First-principles data

* In2NiO4 (I4/mmm, #139), lattice parameters set to NiY2O4 values: r²SCAN+rVV10 density of states within about 0.2 eV of the Fermi level 0.109 states/eV per atom, spin polarisation near the Fermi level 16.31 %, largest spin moment on one atom 1.458 μB
* B2 RhFe: r²SCAN density of states within about 0.2 eV of the Fermi level 0.783 states/eV per atom, mean Fermi velocity 3.244 10⁵ m/s, spin polarisation near the Fermi level -80.65 %, largest spin moment on one atom 3.375 μB; vs measured: ordered moment = 3.1 μB (ordered, for Fe, ferromagnetic phase, approximate)
* WC-type VN (P-6m2): LDA+SOC (remark: doubtful) density of states within about 0.2 eV of the Fermi level 0.166 states/eV per atom
* NaLiTa2S6 (Cmmm): PBEsol density of states within about 0.2 eV of the Fermi level 0.185 states/eV per atom
* ZrSe2, isolated sheet, lattice parameters set to TiSe2 values: r²SCAN density of states within about 0.2 eV of the Fermi level 0.244 states/eV per atom
* WTaSSe3 (P3m1, #156): PBE+D3(BJ) density of states within about 0.2 eV of the Fermi level 0.443 states/eV per atom
* TaSi4C5 (Imm2, #44): rSCAN density of states within about 0.2 eV of the Fermi level 0.180 states/eV per atom
* CoTe2 (P-3m1, #164): r²SCAN density of states within about 0.2 eV of the Fermi level 0.452 states/eV per atom, mean Fermi velocity 6.177 10⁵ m/s
* SnGe (I-4m2): r²SCAN density of states within about 0.2 eV of the Fermi level 0.405 states/eV per atom, mean Fermi velocity 12.69 10⁵ m/s
* LiTaF3 (P63/mmc), -2.4% uniaxial strain along [1-100], other dimensions held: PBE density of states within about 0.2 eV of the Fermi level 0.888 states/eV per atom, energy relative to the unstrained cell 1.373 meV/atom, uniaxial stress, positive in tension -1.183 GPa
* PdCo (P-6m2, #187), under uniaxial strain of +2.4% in the [11-20] direction, other dimensions fixed: PBEsol density of states within about 0.2 eV of the Fermi level 1.067 states/eV per atom, mean Fermi velocity 3.198 10⁵ m/s, spin polarisation near the Fermi level -74.29 %, largest spin moment on one atom 1.933 μB, uniaxial stress, positive in tension 7.112 GPa; vs measured: unstrained PdCo (phase not stated): ordered moment = 1.97 μB (for Co, neutron diffraction)
* CaCu5-type Ni5La, -1.6% isotropic strain within the (0001) plane: PBEsol density of states within about 0.2 eV of the Fermi level 0.967 states/eV per atom, spin polarisation near the Fermi level -29.62 %, largest spin moment on one atom 0.354 μB, energy relative to the unstrained cell 6.857 meV/atom, mean in-plane stress, positive in tension -4.846 GPa
* SiC (P63/mmc, #194): PW91 density of states within about 0.2 eV of the Fermi level 0.127 states/eV per atom, energy relative to the P63mc structure 830.0 meV/atom
* NbTaAsP (Cm, #8), -0.75% isotropic strain within the (010) plane: LDA density of states within about 0.2 eV of the Fermi level 0.161 states/eV per atom
* Nb2Ta2C2TeS (Pmm2, #25), uniaxial strain ∥ [010]: +1%: revPBE density of states within about 0.2 eV of the Fermi level 0.363 states/eV per atom, energy relative to the unstrained cell 1.250 meV/atom, uniaxial stress, positive in tension 2.700 GPa
* In2S (Pn-3m, #224): PBE density of states within about 0.2 eV of the Fermi level 0.950 states/eV per atom
* BaSi (Cmcm, #63): rSCAN density of states within about 0.2 eV of the Fermi level 0.252 states/eV per atom
* Y2AgGe2 (P4/mbm, #127), +1% isotropic strain within the (100) plane: PBEsol (remark: doubtful: the average over energy may be far from the value at the Fermi level itself, and can even change the other way) density of states within about 0.2 eV of the Fermi level 0.498 states/eV per atom
* TiNbCo4 (F-43m), +3% biaxial strain in the (110) plane: PBE density of states within about 0.2 eV of the Fermi level 1.610 states/eV per atom
* MgC12, sheet: rev-vdW-DF2 density of states within about 0.2 eV of the Fermi level 0.068 states/eV per atom
* BiAlPd4Y4 (P4/m, #83), uniaxial strain ∥ [100]: +3%: PW91 density of states within about 0.2 eV of the Fermi level 0.605 states/eV per atom, uniaxial stress, positive in tension 2.086 GPa
* CoNiCu2 (Cmmm): r²SCAN density of states within about 0.2 eV of the Fermi level 0.793 states/eV per atom, mean Fermi velocity 3.378 10⁵ m/s, spin polarisation near the Fermi level -61.15 %, largest spin moment on one atom 1.957 μB
* InGa2N2As (Cm): PBEsol density of states within about 0.2 eV of the Fermi level 0.050 states/eV per atom
* hcp Zr, -3% isotropic strain within the (10-10) plane: r²SCAN density of states within about 0.2 eV of the Fermi level 0.914 states/eV per atom, energy relative to the unstrained cell 21.01 meV/atom, mean in-plane stress, positive in tension -4.789 GPa
* AlAg3 (Fm-3m, #225): WC density of states within about 0.2 eV of the Fermi level 0.265 states/eV per atom, mean Fermi velocity 13.39 10⁵ m/s
* NbP (P-6m2, #187): r²SCAN density of states within about 0.2 eV of the Fermi level 0.205 states/eV per atom
* delta-NbN: LDA density of states within about 0.2 eV of the Fermi level 0.495 states/eV per atom, mean Fermi velocity 8.235 10⁵ m/s
* hcp Pt (P63/mmc, #194): PBE density of states within about 0.2 eV of the Fermi level 1.942 states/eV per atom, mean Fermi velocity 3.635 10⁵ m/s
* WNb (P4/mmm, #123): PBEsol density of states within about 0.2 eV of the Fermi level 0.637 states/eV per atom, mean Fermi velocity 7.424 10⁵ m/s
* PtPdSi2 (P21/m, #11): PBE density of states within about 0.2 eV of the Fermi level 0.266 states/eV per atom
* Al2Cu4AgNi (R3m, #160), uniaxial strain ∥ [11-20]: +0.8%: PBE density of states within about 0.2 eV of the Fermi level 0.317 states/eV per atom, energy relative to the unstrained cell 0.155 meV/atom, uniaxial stress, positive in tension 0.610 GPa
* VNb2N3 (P-6m2): LDA density of states within about 0.2 eV of the Fermi level 0.152 states/eV per atom